Calculated properties

tetragonal Cs$_2$VCl$_4$Br$_2$ in I4/mmm, No. 139 by GGA-PBEsol -> average volume per atom 30.1 Å³/atom
rhombohedral Ti$_3$AlC in R$\bar{3}$m, No. 166, Cl-on-C substitution, 1 in every 7 substituted by GGA-PBEsol -> average DOS within approximately ±0.4 eV of the Fermi level 0.836 states/eV per atom